Simulation summary

[r2SCAN meta-GGA] Ba2MgPd4In3 (space group P-4m2, no. 115): V/N = 24.6 Å^3/atom